Simulation summary

## amorphous In-Ga-Zn-O (In:Ga:Zn = 1:2:1), O atom (bonded to 1 In, 2 Ga and 1 Zn; 3.96 Å from the defect) at interstitial H (charge -1; as a hydroxyl; nearest metals Ga at 2.4 Å, Zn at 2.5 Å, Zn at 2.5 Å, In at 2.6 Å and Ga at 2.8 Å)
r2SCAN meta-GGA results
remark: not checked against measurements; a learned potential made the glass; metals trap two of the electrons, and in HSE06 such forms are almost never as stable as charge +1; without the cell's charged background, about 0.2 eV higher per unit of positive charge; with the core hole its sign may differ
initial-state O 1s binding energy relative to the average for oxygen in the defect-free film: 0.21 eV
change in the atom's initial-state O 1s binding energy on introducing the defect: 0.06 eV

## amorphous SiO2 film surface with an areal OH density of 4.1/nm², reaction O-H* + Hf(NMe2)4 → O-Hf(NMe2)3* + HNMe2 (Hf(NMe2)4 = tetrakis(dimethylamido)hafnium) at a full inhibitor layer of benzotriazole (bound by benzotriazole + OH* → C6H4N3* + H2O; 2.1 per nm²), 1.45 nm² cell, gas at 10 Pa
transition-state theory on ωB97M-V//r2SCAN+rVV10 results
remark: not checked against measurements; one patch of a glass that a learned potential made; the slab has a lower form; with estimated vibrations
log10(r_net / s⁻¹) per site at 150 °C, competing reactions neglected: 1.8
log10(r_net / s⁻¹) per site at 250 °C, competing reactions neglected: 0.5
log10(r_net / s⁻¹) per site at 350 °C, competing reactions neglected: -0.3

## splitting of a free Si(SiH3)F2 molecule into neutral Si(SiH3)F and F fragments
r2SCAN-D4//ωB97X-D3(BJ) results
remark: not checked against measurements
bond strength (BDE, 0 K): 5.66 eV

## gaseous SbO2, name: antimony dioxide
ωB97X-D3(BJ) results
vibrational wavenumber in the harmonic approximation (mode 1 out of 3, lowest first): 176 cm^-1
vibrational wavenumber in the harmonic approximation (mode 2 out of 3, lowest first): 572 cm^-1
vibrational wavenumber in the harmonic approximation (mode 3 out of 3, lowest first): 919 cm^-1

## AlCl3 adsorbed on bare Si0.5Ge0.5(100), with buckled dimers (p(2×2)), coverage 0.82 per nm², intact
r2SCAN+rVV10 results
remark: one random arrangement of the alloy
E_def(surface): 0.46 eV
distortion energy of the adsorbate, E_dist,ads: 1.45 eV
interaction energy of the deformed adsorbate and surface: -3.94 eV
nonlocal vdW term of the adsorption energy: -0.31 eV
ΔZPE_ads: 0.01 eV
maximum harmonic frequency of the adsorbate: 563 cm^-1

## bixbyite In2O3 (Ia-3), point defect Cd_{In}, charge -1, on the In site with 6 O at 2.13 to 2.23 Å
r2SCAN meta-GGA results
average Bader charge of 2 O atoms 2.2 Å from the defect center: -1.27 e
average Bader charge of 4 O atoms 2.3 Å from the defect center: -1.27 e
average Bader charge of 6 In atoms 3.4 Å from the defect center: 1.93 e
average Bader charge of 3 In atoms 3.8 Å from the defect center: 1.93 e

## intermetallic Lu5Pt3 (P63/mcm), r2SCAN structure
LAK + Boltzmann transport with a constant relaxation time results
remark: the same calculation in r2SCAN missed its lab check on Hall coefficients for a constant mean free path; a component's sign depends on the scattering that is assumed
ordinary low-field Hall coefficient RH for B ∥ a at 295 K (negative for electrons): 2.82 ×10⁻¹⁰ m³/C
RH (ordinary, B → 0, B ∥ c, T = 295 K, negative if electron-like): 0.617 ×10⁻¹⁰ m³/C
directional mean of the ordinary Hall coefficient for ωcτ ≪ 1 at 295 K (RH < 0 for electrons): 2.08 ×10⁻¹⁰ m³/C

## product complex of the gas-phase reaction RuCp2 + SiCl(OSiH3)3 → RuCpCl + Si(OSiH3)3(cyclo[CHCHCHCHCH]), singlet; second reactant: a molecular model of a chloride; surface modeled: silica
PBE0-D3(BJ)//ωB97X-D3(BJ) results
remark: not checked against measurements
H_rel (298 K, separated reactants as zero): 110.0 kJ mol⁻¹

## elementary step CH3* + * → CH2* + H* on Ru(10-15)
rev-vdW-DF2 results
remark: this method missed its lab check
activation energy (Ea) relative to the adsorbed reactant state: 0.57 eV

## intermetallic Al3Ni (Pnma), point defect N_{i}
LAK + defect scattering theory results
remark: not checked against measurements
orientationally averaged specific residual resistivity (dilute limit): 29.0 μΩ cm per at.%

## free-standing α-Al2O3 in the corundum structure (R-3c, (11-20) slab, thickness = 6 cation layers), indexed on a 4.8 × 4.8 × 13.0 Å cell, with 2 H2O taken up on each face per 36 Å² cell
r2SCAN+rVV10 results
remark: the same calculation in HSE06 missed its lab check; sensitive to the arrangement of H; the k-mesh can miss a band edge
ionisation potential from the bulk valence band maximum averaged over the two faces: 6.50 eV

## SiO2/GaN structure with polar interfaces, Si atom (bonded to 4 O at 1.58 to 1.68 Å; 2.4 Å from the defect's centre; 2.4 Å into the amorphous SiO2 from the interface at the N face (000-1) of GaN) at interstitial H (charge +1; 3.6 Å into the amorphous SiO2 from the interface at the N face (000-1) of GaN) in a stack
r2SCAN ΔSCF on HSE06 geometries results
remark: atoms' shifts narrowly missed their lab check; one small model of the interface; the frozen core made Si's shifts 12% too large in test molecules
Si 2p chemical shift from the average binding energy in the bulk-like region of the amorphous SiO2 in the absence of the defect: 0.63 eV

## aqueous-phase [Zr(HPO4)(OH)2(H2O)3], pentagonal bipyramidal, singlet, ligand bound by 2 phosphoryl O, protonated at phosphoryl O; ligand, in any protonation state: phosphate
ωB97M-V/SMD//B3LYP-D4 with no outer waters results
IAO partial charge of Zr: 1.72 e
intrinsic atomic orbital (IAO) charge of the HPO4 ligand: -1.35 e
mean net charge per inner-sphere water molecule in the intrinsic atomic orbital basis: 0.18 e
average intrinsic atomic orbital (IAO) charge per OH ligand: -0.46 e
most positive H atomic charge (IAO): 0.443 e

## yttrium osmium boride (Y3Os8B6) (Fmmm), r2SCAN structure, axes a < b < c
r2SCAN + Boltzmann transport with a constant mean free path results
remark: not checked against measurements
orbital MR (B ⊥ I, Bλ = 100 T nm, three-axis average): 3.9 %
orbital MR (B ⊥ I, Bλ = 1000 T nm, three-axis average): 80 %
longitudinal orbital MR ratio [ρ(B) − ρ(0)]/ρ(0) at Bℓ = 100 T nm, three-axis mean: 1.8 %
longitudinal orbital MR ratio [ρ(B) − ρ(0)]/ρ(0) at Bℓ = 1000 T nm, three-axis mean: 28 %

## a-Hf2Si2O5N2, reaction Hf-N + NH3 → Hf-NH2 + H-N of one molecule with one Hf-N bond, at one 2.38 Å bond picked as typical, with the attacked Hf bonded to 4 O and 2 N, and the leaving N to 2 Si and 2 Hf at angles of 94°, 96° and 141° to the bond, in the product
r2SCAN+rVV10 results
remark: a learned potential made the glass; other bonds change too
atoms-in-molecules (AIM) charge on the Hf undergoing attack: 2.61 e
net Bader charge on the departing N: -2.11 e
QTAIM charge of the molecule's N atom: -1.43 e
q_Bader(transferred H): 0.52 e

## wurtzite AlN with Zn on 16.7% of the cation sites and Ge on 16.7% of the cation sites, stress-free, one quasi-random Al32Zn8Ge8N48 cell
HSE06 hybrid DFT results
remark: not checked against measurements
a: 3.133 angstrom
cell parameter c: 5.055 angstrom

## gas-phase reaction IrCp(cod) → IrCp + cod, cod: 1,5-cyclooctadiene
CCSD(T)//PBE0-D3(BJ) results
remark: not checked against measurements
bond strength as the dissociation enthalpy at T = 298 K: 508.4 kJ mol⁻¹

## gaseous WO2(OMe)2
PBE0-D3(BJ) results
μ: 3.55 D
ε_HOMO: -8.57 eV
calculated ΔE_HOMO-LUMO: 7.41 eV
zero-point vibrational correction: 237.0 kJ mol⁻¹
S° at T = 298 K: 424 J/(mol K)
harmonic frequency of the strongest IR band: 1143 cm^-1

## polar orthorhombic (Pca21) ZrO2 with Gd on 6.25% of the cation sites and compensating vacancies on 1.56% of the O sites, clamped to the polar phase's (111) plane at +2% biaxial strain, in its own lowest orientation, one quasi-random Zr30Gd2O63 cell
DFT-LDA results
remark: not checked against measurements
pseudocubic lattice parameter, shortest axis: 5.084 angstrom
intermediate axis length of the pseudocubic unit cell: 5.109 angstrom
longest edge of the pseudocubic cell: 5.247 angstrom

## an extra Rh atom in amorphous Ru70Ta30, relaxed from the largest voids, mean over sites
PBEsol on r2SCAN geometries results
remark: not checked against measurements; a learned potential made the glass; other atoms move most in some hops
saddle-point energy of the lowest-barrier hop relative to bulk Rh: 1.53 eV

## ordered Hf0.5Zr0.5O2 (Pc), Y_{Zr}-H_{i} complex, polar orthorhombic phase, Hf and Zr in alternate (001) planes, charge 0, C1 symmetry, local vibrational mode: the 3rd highest of 3, a bend or wag of H across its bond to O
RPBE at r2SCAN's lattice results
remark: may lie within the host's longitudinal optical band
harmonic vibrational wavenumber: 802 cm^-1

## amorphous In-Ga-Zn-O (In:Ga:Zn = 2:1:1), O atom (neighbours Ga at 1.91 Å (which has 4 O), Ga at 1.94 Å (4 O), Zn at 2.16 Å (4 O), In at 2.31 Å (5 O)), defect-free, quenched sample 1
r2SCAN ΔSCF results
remark: not checked against measurements; a learned potential made the glass
O 1s chemical shift in binding energy, referenced to the average of all O sites in the defect-free film: 0.49 eV

## gaseous Hdmamp, name: 1-dimethylamino-2-methyl-2-propanol
ωB97X-D3(BJ) results
ZPE: 5.756 eV

## Ge(100)-p(2×2) (bare surface, buckled dimers), reaction AsH3 → AsH2* + H*, 1.28 nm² cell, gas at 10 Pa
transition-state theory on rev-vdW-DF2//r2SCAN+rVV10 results
remark: this method missed its lab check on sticking probabilities; a lower path may exist
kB T² d ln k/dT for the reaction from the adsorbed state at 250 °C: 0.34 eV
log10 of the rate constant from the adsorbed state in s⁻¹ at 250 °C: 9.0
lg(k_rev/s⁻¹), T = 250 °C: 3.2
log10 of the gross forward rate per site in s⁻¹ at 250 °C, not corrected for the reverse reaction: 3.0

## bare rutile SnO2(110), Cl atom (in Cl3Hf; bonded to Hf, and to Sn of the surface; one of 2 alike) of the adsorbed product of the step HfCl4 → HfCl3* + Cl*, coverage 0.78 per nm²
r2SCAN+rVV10 results
remark: the product may have lower forms
Cl-Hf bond distance: 2.54 angstrom
r(Cl_ads–Sn_surf): 2.56 angstrom
height h above the top non-H atom of the adsorbate-free slab: 1.1 angstrom

## amorphous In-Ga-Zn oxide (In:Ga:Zn = 2:1:3), O atom (neighbours Ga at 1.87 Å (which has 4 O), Zn at 1.91 Å (5 O), Zn at 2.15 Å (3 O), In at 2.37 Å (5 O); 3.12 Å from the defect) at an O vacancy holding one H (charge -1; as H on metal; the missing O was bonded to 2 In, 1 Ga and 1 Zn; nearest metals In at 2.1 Å, Zn at 2.1 Å, Ga at 2.1 Å, In at 2.2 Å and Zn at 3.3 Å)
r2SCAN meta-GGA results
remark: not checked against measurements; a learned potential made the glass; metals trap two of the electrons, and in HSE06 such forms are almost never as stable as charge +1; includes a lasting rearrangement of the glass; without the cell's charged background, about 0.2 eV higher per unit of positive charge; with the core hole its sign may differ
initial-state O 1s binding energy relative to the average for oxygen in the defect-free film: 0.22 eV
change in the atom's initial-state O 1s binding energy on introducing the defect: 0.49 eV

## amorphous InGaZnO4, O atom (bonded to 1 In, 1 Ga and 2 Zn; 3.94 Å from the defect) at interstitial H (charge -1; as a hydroxyl; nearest metals Zn at 2.6 Å, Ga at 2.7 Å, In at 2.7 Å, Zn at 2.8 Å and Ga at 2.8 Å)
LAK on r2SCAN geometries results
remark: such values missed their lab check; a learned potential made the glass; metals trap two of the electrons, and in HSE06 such forms are almost never as stable as charge +1; the sign means little, as η is near 1
¹⁷O quadrupole coupling C_Q (eQV_zz/h): -2.22 MHz

## a-MoO3 with 4.1 OH/nm² (Mo native oxide model), MoCl5 adsorbed on a full inhibitor layer of 3-hexyne (bound by hexyne + H* → C6H11*; 2.7 per nm²), less one molecule per cell,, 1.46 nm² cell, gas at 10 Pa
transition-state theory on HSE06-D3(BJ)//r2SCAN+rVV10 results
remark: not checked against measurements; one patch of a glass that a learned potential made; with estimated vibrations
common logarithm of the fraction of sites occupied by the intact molecule at equilibrium at 400 °C, disregarding reactions: -11.2

## WO2F2 surface species on an WSi2(112) slab (tetragonal, Si-terminated)
r2SCAN+rVV10//rev-vdW-DF2 results
remark: the same calculation in rev-vdW-DF2 missed its lab check on binding energies
Gibbs adsorption energy within the harmonic approximation at 200 °C and 10 Pa: -2.04 eV
Gibbs adsorption energy within the harmonic approximation at 300 °C and 10 Pa: -1.75 eV
Gibbs adsorption energy within the harmonic approximation at 400 °C and 10 Pa: -1.47 eV

## Pca2_1 ZrO2 (010) slab in vacuum (6 cation layers), polar axis c, at -1.5% biaxial strain, bare
r2SCAN+rVV10 results
remark: the same calculation in HSE06 missed its lab check; the k-mesh can miss a band edge
ionisation potential from the bulk valence band maximum averaged over the two faces: 7.53 eV

## intermetallic NiAl (Pm-3m), manganese diffusion via vacancies, on Ni's site, paired with a vacancy of Ni, rich limits set by the pure elements or spontaneous vacancies, ignoring other compounds
PBEsol on r2SCAN geometries results
remark: the same calculation in r2SCAN missed its lab check; an upper bound; diffusion in real samples may be far faster
activation energy of diffusion with equilibrium vacancies, Ni-rich: 3.76 eV
activation energy of diffusion with equilibrium vacancies, Al-rich: 2.64 eV

## Rh(CH2CHCH)/Rh(111)
optB88-vdW//rev-vdW-DF2 results
remark: the same calculation in rev-vdW-DF2 missed its lab check
formation energy relative to Rh(s), CH4(g) and H2(g): 3.36 eV